Calculated properties

With r2SCAN meta-GGA, we obtain for Sr3FeRu2O9 (P4/mmm, no. 123) a total magnetic moment per atom of 0.62 Bohr magnetons per atom.
With DFT (PBEsol), we obtain for LiYO2 (P2_1/c, no. 14) a total magnetic moment per atom of 0.00 Bohr magnetons per atom.
Calculations on BaAl4S7 (Pmn2_1, no. 31) with r²SCANh yield a total magnetic moment per atom of 0.00 Bohr magnetons per atom.
Calculations on Hf2ON2 (Pnma) with r²SCAN+rVV10 yield a total magnetic moment per atom of 0.00 Bohr magnetons per atom.
Calculations on Pt2RhO6 (Pnnm, no. 58) with r2SCAN meta-GGA (remark: the magnetic order is undecided) yield a total magnetic moment per atom of 0.11 Bohr magnetons per atom.
Calculations on LiFeTe2 (I-42d, no. 122) with r2SCAN meta-GGA yield a total magnetic moment per atom of 0.00 Bohr magnetons per atom.
With r2SCAN meta-GGA, we obtain for Cu2MgS2 (C2, no. 5) a total magnetic moment per atom of 0.00 Bohr magnetons per atom.
With r²SCAN+U, we obtain for Sr2NiScO6 (Fm-3m, no. 225) a total magnetic moment per atom of 0.10 Bohr magnetons per atom.
With DFT (PBE), we obtain for DyPdHg (P-62m, no. 189) (remark: 4f moments left out) a total magnetic moment per atom of 0.00 Bohr magnetons per atom.
With r2SCAN meta-GGA, we obtain for Rb4Ge9 (I4mm) a total magnetic moment per atom of 0.00 Bohr magnetons per atom.
With r²SCAN+U, we obtain for NaLaBiFeO6 (P2_1, no. 4) a total magnetic moment per atom of 0.00 Bohr magnetons per atom.
With DFT (PBE), we obtain for Co2CrGe Heusler alloy a total magnetic moment per atom of 1.00 Bohr magnetons per atom.
Calculations on Ag2MnSe2 (P-3m1, no. 164) with r²SCAN+rVV10 yield a total magnetic moment per atom of 0.00 Bohr magnetons per atom.
With r2SCAN meta-GGA, we obtain for Tl2Hg3Te2Se2 (C2/c, no. 15) a total magnetic moment per atom of 0.00 Bohr magnetons per atom.
Calculations on Sr2NiNbO6 (P4/m, no. 83) with r2SCAN meta-GGA (remark: the magnetic order is undecided) yield a total magnetic moment per atom of 0.00 Bohr magnetons per atom.
Calculations on Na2LiScBi2 (P-4m2) with r²SCAN+rVV10 yield a total magnetic moment per atom of 0.00 Bohr magnetons per atom.